Calculated properties

Compound & Symmetry & Case & Functional & Result \\
\hline
Sr5Sn3 & I4/mcm & - & GGA-PBEsol & formation enthalpy -0.7 eV per atom \\
Mg4TeSe2S & No. 115 & - & r²SCAN & formation enthalpy -1.4 eV per atom \\
ScGe & Cmcm & - & r²SCAN & bulk resistivity at room temperature 22 μΩ-cm \\
Mn3TeO6 & R-3 & - & r²SCAN & magnetic moment 0.0 μB/atom \\
Sr2Pt2Cu & No. 71 & - & r²SCAN & ρ 9.20 g/cc; ΔE vs. competing phases -2 meV per atom; cohesive energy per atom 4.49 eV per atom; density of states at the Fermi level 0.31 per eV per atom \\
W2Ni3Pt4 & No. 12 & - & r²SCAN & bulk modulus K 286 GPa \\
liberite (Li2BeSiO4) & - & (010) surface plane & G0W0@r2SCAN, with the vacuum from r2SCAN & electron affinity from one-shot GW -0.61 eV; G0W0 ionization potential of the most stable surface 9.18 eV \\
Fe5B2 & No. 65 & F_i center & r²SCAN & single-atom fluorine binding energy in the host -0.52 eV; change in cell volume induced by one extra fluorine atom 15.7 Å3; Δμ_tot of the cell upon incorporation of a single F atom 2.23 μB \\